Simulation summary

fluorinated w-ZnO(101̄0), 11.9 F nm⁻², surface Zn atom (bonded to 2 F and O, and to S of the adsorbate; 0.2 Å below the adsorbate-free surface's top heavy atom) beside intact adsorbed EtSH, coverage 0.75 × 10¹⁴ cm⁻²
functional: HSE06 ΔSCF on r²SCAN+rVV10 geometries
remark: its lab check passed, but had no case like this; the surface is metastable, as it has a lower form; a bond of the surface opens
Zn 2p3/2 relative binding energy (substrate line set to zero): 0.85 eV